Simulation summary

[ωB97X-D3(BJ)] product adduct in the gas-phase ligand-exchange reaction of TaI5 with Zn(C2H5)2 to give Ta(C2H5)I4 and Zn(C2H5)I, spin multiplicity 1: I-Zn Mayer bond order (longer additional bond between the two reactants) = 0.41, total Hirshfeld charge on the first reactant's atoms = 0.00 e